Calculated properties

## potassium vanadium bromide (K2VBr6), thin (111)-oriented layer, roughly 12 angstroms thick, using the ordered phase's crystallographic axes, outermost potassium atoms replaced by cesium
PBEsol+DMFT results
calculated energy band gap: 0.00 eV

## orthorhombic manganese iron germanide (MnFeGe) (#59)
HSE12s results
calculated energy band gap: 0.00 eV

## orthorhombic vanadium molybdenum germanide (V2MoGe6) (#21), (001) face, t_film = 19.7 Å
HSE12s results
calculated energy band gap: 0.00 eV

## orthorhombic copper aluminum oxide (CuAlO2) (#63)
DFT-PBEsol results
calculated energy band gap: 1.96 eV